Simulation summary

compound & symmetry & system & theory & remark & smallest-magnitude principal value of the ⁷³Ge hyperfine tensor [MHz] & intermediate-magnitude principal value of the ⁷³Ge hyperfine tensor [MHz] & largest-magnitude principal value of the ⁷³Ge hyperfine tensor [MHz] \\
\hline
rutile germanium(IV) oxide & P4$_2$/mnm & Ru on the Ge site (Ru$_{Ge}$), charge 0, spin 1, about D2h symmetry, nucleus: Ge with 6 O at 1.86 to 1.92 Å, 2.91 Å from the atom with the most spin, mean of 2 alike & DFT-HSE06 & the isotropic part lacks core polarization & 2.93 & 3.07 & 3.23 \\